crystal; symmetry; system; functional; result; experimental value
Sc2Te3; Immm; -; r2SCAN+rVV10; "density ρ 5.23 g/cc; energy relative to the most stable decomposition products 36 meV per atom; crystal binding energy relative to isolated atoms 4.59 eV/atom"; Sc2Te3 (phase not stated): density 5.29 g/cm³, cohesive energy 4.38 eV per atom (heats of formation)
TbWC2; Pnma; -; r2SCAN meta-GGA; "density ρ 11.62 g/cc; energy relative to the most stable decomposition products 8 meV per atom; total density of states (TDOS) at E_F 0.28 per eV per atom"; -
KNb3S6; P2_1/m, No. 11; -; DFT (PBEsol); "density ρ 3.63 g/cc; total density of states (TDOS) at E_F 0.46 per eV per atom"; -
IO4TaTi; Pm, No. 6; no spin; r2SCAN+rVV10; "density ρ 6.13 g/cc; crystal binding energy relative to isolated atoms 6.39 eV/atom"; -
PaOsPO; P4/nmm; -; r2SCAN meta-GGA; "density ρ 12.88 g/cc; energy relative to the most stable decomposition products -90 meV per atom; crystal binding energy relative to isolated atoms 7.14 eV/atom"; -
GeH3K; Cm, No. 8; -; r2SCAN+rVV10; "density ρ 2.18 g/cc; energy relative to the most stable decomposition products 24 meV per atom; crystal binding energy relative to isolated atoms 2.57 eV/atom"; -
hexagonal BaBr2; P-62m; -; r2SCAN+rVV10; "density ρ 4.92 g/cc; energy relative to the most stable decomposition products -832 meV per atom; crystal binding energy relative to isolated atoms 4.28 eV/atom"; "BaBr2 (C23, Pnma): density 4.781 g/cm³; BaBr2 (Pnma): cohesive energy 275.8 kcal/mol"
Al2CuITe3; Cm, No. 8; -; r2SCAN+rVV10; "density ρ 4.87 g/cc; energy relative to the most stable decomposition products 23 meV per atom; crystal binding energy relative to isolated atoms 3.42 eV/atom"; -